{"compound": "BrCl2CsSn perovskite", "space_group": "P4/mmm", "method": "PET-OMat-S (machine-learned potential)", "volume [Å³ per atom]": 38}
{"compound": "rhombohedral BaMnO6SrW", "space_group": "R-3m", "system": "2/2 superlattice", "method": "PET-OMat-S+D3(BJ) (machine-learned potential)", "volume [Å³ per atom]": 14}
{"compound": "orthorhombic CNNbTa", "space_group": "Pma2", "system": "2/2 superlattice", "method": "DFT-PBE", "formation energy [eV per atom]": -0.8}
{"compound": "cubic AlFe2", "space_group": "Fd-3m", "method": "LDA (VWN)", "net magnetic moment [μB per atom]": 0.9}
{"compound": "triclinic As2CoCuP2", "space_group": "P1", "system": "4/4 superlattice", "method": "MACE-MPA-0 (machine-learned potential)", "remark": "doubtful: it relaxed to a cell whose proportions differ from the given one's by over 8%", "volume [Å³ per atom]": 16}
{"compound": "orthorhombic AgCsO", "space_group": "Cmcm", "method": "r²SCAN+D3(BJ)", "formation energy [eV per atom]": -0.8}
{"compound": "cubic Mg3P4Sb2", "space_group": "P-43m", "method": "vdW-DF-cx", "volume [Å³ per atom]": 26}
{"compound": "FeW", "space_group": "P4/nmm", "system": "2 + 2 superlattice", "method": "DFT-PBEsol", "remark": "not the ground state", "formation energy [eV per atom]": 0.1}